Q: What does r²SCAN, against HSE06's band edges give for Lu at the Ti position in Ti2ON2 (P1, triclinic)?
A: The defect donor level below the conduction band edge is 1.23 eV, the EA − EV is 0.87 eV and the deepest defect transition level, from the nearer of the VBM and CBM is 0.87 eV.

Q: What does r²SCAN+rVV10 give for BiIn2S4 (Imma, orthorhombic)?
A: The formation energy is -0.55 eV per atom.

Task: estimate the HSE06 result for NaBa3SbO6 (R-3c, rhombohedral).
Answer: net magnetization 0.00 μ_B/atom

Task: estimate the an optimally tuned hybrid (PBE-based) result for AgZn2InTe4 (I-4, tetragonal).
Answer: tuned short-range Fock exchange fraction α 32.1 % and quadratic spread of the Wannier function used to tune the functional 3.38 Å²

Q: What does r2SCAN give for V at infinite dilution in Ta3W (Immm, orthorhombic)?
A: The V solution enthalpy is 0.11 eV, the ΔH_sol(V) at saturation is 0.37 eV and the relaxation volume of the V solute is -1.1 Å^3.

Q: What does r2SCAN give for the Zr2Ni6Cu (26-1) surface (C2/m, monoclinic) (NSP calculation)?
A: The surface formation energy is 2.33 J/m^2.

Q: What does r²SCAN+rVV10 give for MnAsSe4 (C2/m, monoclinic)?
A: The formation energy is -0.35 eV per atom.

Task: estimate the HSE06 result for Tl2HgSiSe4 (I-42m, tetragonal).
Answer: p-type Fermi surface complexity factor calculated with the HSE06 hybrid functional 2.5, mh* in the lightest direction (HSE06) 0.47 m_e, largest principal hole effective mass (HSE06) 3.86 m_e, smallest HSE06-calculated vertical energy distance from the hole band to the next band near the VB edge 0.53 eV, assured HSE06 complexity factor for holes 2.5 and assured DOS mass md* for holes from HSE06 1.22 m_e

Task: estimate the r²SCAN+rVV10 result for CuGa2AsTe2 (I-4m2, tetragonal).
Answer: elongation of the equilibrium crystal habit 1, flatness of the Wulff polyhedron 1.253, percentage of total facet area from the dominant form in the equilibrium morphology 59 %, average surface energy of the equilibrium crystal shape 0.60 J/m^2, nanoparticle formation energy (size 5 nm) -0.217 eV per atom and sphericity of the Wulff shape 0.92

Q: What does r2SCAN give for the Nb5S4 (130) surface (I4/m, tetragonal)?
A: The work function is 3.80 eV.

Task: estimate the r2SCAN result for the NiRhP (111) surface (P4/nmm, tetragonal) (NSP calculation).
Answer: work function 5.05 eV

Q: What does r²SCAN+rVV10 give for the KSH (100) surface (P21/m, monoclinic)?
A: The surface formation energy is 0.27 J/m^2.